crystal	symmetry	functional	refractive index at 589 nm normal to the ab plane	a-axis refractive index at 589 nm	index of refraction for b-polarized light (589 nm)
Na<sub>3</sub>Mg<sub>2</sub>RuO<sub>6</sub>	No. 12	r2SCAN shifted to the HSE06 gap	2.02	2.18	2.21